When rock-salt InTe (100) grown on hexagonal SrAgP (10-14), lattice match 2 is calculated with r2SCAN+rVV10, the minimum interfacial distance is 2.58 Å and the interfacial dipole energy is 1.25 eV.
We ran r2SCAN+rVV10 on Im-3m Ta(110) on C2/m Zn2V2O7(110) and found that its minimum interfacial distance is 2.01 Å and its interfacial dipole energy is -0.0465 eV.
When cubic RuAl (110) grown on antifluorite K<sub>2</sub>S (111), lattice match 3 is calculated with r2SCAN+rVV10, the minimum interfacial distance is 2.30 Å and the interfacial dipole energy is 2.48 eV.
We ran r2SCAN+rVV10 on cubic YbHg (110) grown on monoclinic AlNbO<sub>4</sub> (110) and found that its minimum interfacial distance is 2.30 Å and its interfacial dipole energy is -0.442 eV.
When trigonal HfS<sub>2</sub> (0001) grown on orthorhombic SrSi<sub>6</sub>N<sub>8</sub> (110) is calculated with r2SCAN+rVV10, the minimum interfacial distance is 2.11 Å.
When tetragonal BaSe<sub>3</sub> (001) grown on cubic Cu<sub>3</sub>VS<sub>4</sub> (100) is calculated with r2SCAN+rVV10, the minimum interfacial distance is 2.26 Å.
We ran r2SCAN+rVV10 on triclinic HfZrO<sub>4</sub> (001) [baddeleyite (001)] grown on trigonal SiO<sub>2</sub> (10-10) and found that its minimum interfacial distance is 1.62 Å.
When cubic ScS (100) grown on hexagonal BeO (10-10) is calculated with r2SCAN+rVV10, the minimum interfacial distance is 2.39 Å and the interfacial dipole energy is -0.0369 eV.
We ran r2SCAN+rVV10 on rhombohedral Bi<sub>4</sub>Se<sub>3</sub> (0001) grown on cubic LaAlO<sub>3</sub> (110) and found that its minimum interfacial distance is 3.14 Å and its interfacial dipole energy is -0.0737 eV.
When P63/mmc Pr(0001) on C2/c Lu2SiO5(11-1) is calculated with r2SCAN+rVV10, the minimum interfacial distance is 2.37 Å and the interfacial dipole energy is 1.29 eV.
We ran r2SCAN+rVV10 on P63mc InN(0001)A on R-3m RbHoS2(0001) and found that its minimum interfacial distance is 2.77 Å.
When Fm-3m TiN(100) on F-43m BeTe(100) is calculated with r2SCAN+rVV10, the minimum interfacial distance is 1.62 Å and the interfacial dipole energy is -1.75 eV.
We ran r2SCAN+rVV10 on tetragonal MoSi<sub>2</sub> (001) grown on orthorhombic Si<sub>2</sub>N<sub>2</sub>O (110) and found that its minimum interfacial distance is 1.76 Å and its interfacial dipole energy is -0.323 eV.
We ran r2SCAN+rVV10 on P63/mmc Zr2InN(0001) on F-43m ZnSe(110) and found that its minimum interfacial distance is 2.69 Å and its interfacial dipole energy is 0.592 eV.
When orthorhombic LaRh (010) grown on cubic KMgF<sub>3</sub> (100), lattice match 2 is calculated with r2SCAN+rVV10, the minimum interfacial distance is 2.56 Å and the interfacial dipole energy is 1.24 eV.
When orthorhombic Cu<sub>2</sub>GeTe<sub>3</sub> (010) grown on hexagonal CdS (11-20) is calculated with r2SCAN+rVV10, the minimum interfacial distance is 2.26 Å and the interfacial dipole energy is -0.387 eV.
We ran r2SCAN+rVV10 on C15 ScNi<sub>2</sub> (100) grown on trigonal La<sub>2</sub>O<sub>3</sub> (0001) and found that its minimum interfacial distance is 2.00 Å and its interfacial dipole energy is 1.96 eV.
We ran r2SCAN+rVV10 on cubic HoTe (100) grown on rhombohedral CuAlO<sub>2</sub> (11-20) and found that its minimum interfacial distance is 2.24 Å and its interfacial dipole energy is 0.392 eV.
We ran r2SCAN+rVV10 on cubic ScPt (110) grown on cubic RbCaF<sub>3</sub> (100) and found that its minimum interfacial distance is 2.15 Å and its interfacial dipole energy is 2.78 eV.
When fcc Ag (100) grown on anti-bixbyite Mg<sub>3</sub>P<sub>2</sub> (110) is calculated with r2SCAN+rVV10, the minimum interfacial distance is 2.45 Å and the interfacial dipole energy is 0.342 eV.
When CrB-type NiB (010) grown on cubic CaTe (100) is calculated with r2SCAN+rVV10, the minimum interfacial distance is 2.71 Å and the interfacial dipole energy is 1.76 eV.
We ran r2SCAN+rVV10 on hexagonal Zr (0001) grown on monoclinic HfS<sub>3</sub> (001) and found that its minimum interfacial distance is 2.45 Å and its interfacial dipole energy is -0.174 eV.
When orthorhombic PtGe<sub>2</sub> (101) grown on zircon-type HfSiO<sub>4</sub> (100) is calculated with r2SCAN+rVV10, the minimum interfacial distance is 1.96 Å and the interfacial dipole energy is -0.0107 eV.
When Im-3m Li(110) on Pm-3m NbRh3(110), fit 3 is calculated with r2SCAN+rVV10, the minimum interfacial distance is 2.50 Å and the CPD is -0.719 eV.
When orthorhombic Hf<sub>3</sub>AlN (001) grown on β-Mo<sub>2</sub>N (101) is calculated with r2SCAN+rVV10, the minimum interfacial distance is 2.01 Å and the CPD is -0.0469 eV.
We ran r2SCAN+rVV10 on Fm-3m Cu(100) on C2/c Y2GeO5(110) and found that its minimum interfacial distance is 2.03 Å and its interfacial dipole energy is -0.0615 eV.
When monoclinic Ni<sub>3</sub>Sn<sub>4</sub> (100) grown on α-SnWO<sub>4</sub> (100) is calculated with r2SCAN+rVV10, the minimum interfacial distance is 1.92 Å and the interfacial dipole energy is -0.563 eV.
When bcc Ta (110) grown on cubic GaAs (110) is calculated with r2SCAN+rVV10, the minimum interfacial distance is 2.48 Å and the interfacial dipole energy is 0.777 eV.
We ran r2SCAN+rVV10 on cubic TiN (100) grown on rhombohedral Ba<sub>2</sub>PCl (10-14) and found that its minimum interfacial distance is 2.75 Å and its interfacial dipole energy is 0.608 eV.
We ran r2SCAN+rVV10 on fcc Pd (111) grown on orthorhombic CuSbS<sub>2</sub> (001) and found that its minimum interfacial distance is 2.40 Å and its interfacial dipole energy is 1.15 eV.
When fcc Cu (100) grown on grossite CaAl<sub>4</sub>O<sub>7</sub> (100) is calculated with r2SCAN+rVV10, the minimum interfacial distance is 2.01 Å and the interfacial dipole energy is 1.44 eV.
When monoclinic TaAs<sub>2</sub> (10-1) grown on cubic ScPtSb (110) is calculated with r2SCAN+rVV10, the minimum interfacial distance is 2.48 Å and the interfacial dipole energy is 1.03 eV.